4H-carborundum, substitutional Fe impurity at the Si site (Fe_Si), 4H polytype, charge +1, spin 3/2, on the hexagonal site of Si, about C3v symmetry, nucleus: Si with 4 C at 1.87 to 1.91 Å, 3.09 Å from the atom with the most spin, mean of 6 alike; DD-PBE0 on HSE06 geometries (remark: the ground state is unsure); ∫(ρ↑ − ρ↓) dV over the atom's Voronoi cell: 0.011 electrons
elemental silicon, defect pair of a substitutional As impurity and the vacancy (As_Si–V_Si), charge 0, spin 1/2, about Cs symmetry, nucleus: Si with 4 Si at 2.36 Å, 5.92 Å from the atom with the most spin, mean of 2 alike; PBEsol on HSE06 geometries; ∫(ρ↑ − ρ↓) dV over the atom's Voronoi cell: 0.016 electrons